| crystal | space group | system | experimental value | theory | remark | result |
|---|---|---|---|---|---|---|
| InAlAsSb | Pm | Se dopant on a Sb site (next to 1 Al and 3 In), 1 out of 6 | - | HSE | - | calculated largest eigenvalue gap in the neighborhood of the Fermi level 0.727 eV; calculated energy gap between occupied and unoccupied states 0.000 eV |
| Ba2YOsO6 (barium yttrium osmium oxide) | Fm-3m | Hf dopant on an Y site, 1 out of 4 | - | HSE | not the ground state; doubtful | calculated largest eigenvalue gap in the neighborhood of the Fermi level 0.356 eV; M_tot per cell 1 μ_B |
| Y3ScO6 (yttrium scandium oxide) | R-3 | S dopant on an O site (site 1 of 2), 4.17% S doping | - | GGA-PBEsol | - | calculated largest eigenvalue gap in the neighborhood of the Fermi level 3.999 eV; calculated energy gap between occupied and unoccupied states 3.999 eV |
| Mg3Cd2Zn2O7 | Cm | - | - | DD-PBE0 | - | calculated largest eigenvalue gap in the neighborhood of the Fermi level 3.045 eV; calculated energy gap between occupied and unoccupied states 3.045 eV |
| 2H-SnS2 | - | Ge dopant on a Sn site, 1 out of 9 | undoped SnS2 (CdI2 type, berndtite, P-3m1): band gap 2.2 eV | optB88-vdW | - | calculated largest eigenvalue gap in the neighborhood of the Fermi level 1.302 eV; calculated energy gap between occupied and unoccupied states 1.302 eV |
| TeO2 | C2/c | Bi dopant on a Te site, 1 out of 8 | undoped TeO2 (α, P41212): optical gap 3.75 eV | GGA-PBEsol | - | calculated largest eigenvalue gap in the neighborhood of the Fermi level 2.551 eV; calculated energy gap between occupied and unoccupied states 0.000 eV |
| Mg3Zn5S5Se3 | Pm | As substituting for Se (site 3 of 3), 1 in 6 | - | r²SCAN | doubtful: the moment doesn't fit the electron count, so bands are partly filled on this k-mesh | calculated largest eigenvalue gap in the neighborhood of the Fermi level 1.694 eV; calculated energy gap between occupied and unoccupied states 0.000 eV |
| GeS2 | Fdd2 | - | GeS2 (amorphous, glass): optical gap 3.2 eV (approximate) | v2-sregTM | - | calculated largest eigenvalue gap in the neighborhood of the Fermi level 2.660 eV; calculated energy gap between occupied and unoccupied states 2.660 eV |